First-principles data

| compound | space group | case | theory | electron affinity [eV] | expt. |
|---|---|---|---|---|---|
| ordered Cs0.5Rb0.5O(100) surface | #44 | 6.3 Å film | PBE+D4 | 1.33 | - |
| titanium dioxide(10-11) surface | #180 | 7.8 Å film | LAK | 4.36 | TiO2 (rutile, P42/mnm): electron affinity 4 eV (single crystal, derived from Au barrier height, assuming effective mass 9 m0, Au Schottky barrier) |
| defect stannite zinc indium selenide(101) surface | #121 | 15.7 Å film | PBE+D3 | 4.91 | - |
| low quartz (silica) | - | (0001) surface, 12.7 Å film | HSE06+D3(BJ) | 4.04 | SiO2 (phase not stated): electron affinity 0.9 eV |